{"formula": "ZrAgSn", "sg": "P-62m", "xc": "PET-MAD-S 1.6 (machine-learned potential)", "bulk modulus [GPa]": 98}
{"formula": "Sr2LuInTe4", "sg": "P2/m", "case": "3 GPa", "xc": "PBEsol", "volume [Å³ per atom]": 31}
{"formula": "NiAs-type TiTe", "xc": "r2SCAN", "energy of formation [eV per atom]": -0.7}
{"formula": "Fe3Cu", "sg": "Pm-3m", "xc": "PBEsol", "net moment [μB per atom]": 1.5}
{"formula": "AgCuZnSiTe4", "sg": "I-4", "xc": "AM05", "lowest optical phonon at the zone centre (negative if imaginary) [cm⁻¹]": 36.33}
{"formula": "Nb3MoCo2Cu2", "sg": "P4mm", "xc": "PBEsol", "volume [Å³ per atom]": 14}
{"formula": "CdBr2", "case": "nanosheet, uniaxial ΔL/L0 = +1% along the in-plane direction orthogonal to a shortest lattice vector", "xc": "PBEsol", "remark": "without LO-TO splitting", "top optical phonon [cm⁻¹]": 178}
{"formula": "Ta2PdSb3", "sg": "P-4m2", "xc": "r2SCAN", "density of states within about 0.2 eV of the Fermi level [states/eV per atom]": 0.643, "shear modulus (Hill average) [GPa]": 60.09, "Young's modulus (Hill average) [GPa]": 157.8, "elastic constant C11 [GPa]": 186.9, "elastic constant C12 [GPa]": 121.8, "elastic constant C13 [GPa]": 102.9}
{"formula": "TiMnO3", "sg": "R3c", "case": "at 2.5 GPa", "xc": "r2SCAN", "calculated band gap [eV]": 1.6}
{"formula": "RbCdCO3H", "sg": "P-6m2", "xc": "r2SCAN", "energy of formation [eV per atom]": -1.3}
{"formula": "HfTiSnS6", "sg": "R-3", "case": "uniaxial [11-20] strain of +2.25%", "xc": "r2SCAN+D3(BJ)", "energy relative to the unstrained cell [meV/atom]": 3.776, "uniaxial stress, positive in tension [GPa]": 2.565}
{"formula": "Co3AgAl4", "sg": "Im-3m", "xc": "PBEsol+SOC", "density of states within about 0.2 eV of the Fermi level [states/eV per atom]": 0.520, "largest spin moment on one atom [μB]": 0.407, "largest orbital moment on one atom, in size [μB]": 0.024}